Formula	Space group	Case	Method	Remark	Result
1T-ZrS2	P-3m1	-	r²SCAN+D4	-	net spin moment 0.00 Bohr magnetons per atom
InGa7As8	F-43m	interstitial Na	a hydrogen-like model (on r²SCAN's band mass)	a hydrogen-like estimate	donor ionization energy 0.00 eV; energy separation between the deepest defect level and the nearest band edge 0.00 eV
SnCdTl₂Te₄	I4̄2m	-	hybrid DFT (HSE06)	-	calculated direct band gap 1.13 eV; ρ 7.03 g/cm³; formation energy ΔEcp relative to the most competing phases -12 meV/atom
Ni₂TbB₂C	I4/mmm	-	DFT (r2SCAN)	-	formation energy from the elements -0.57 eV per atom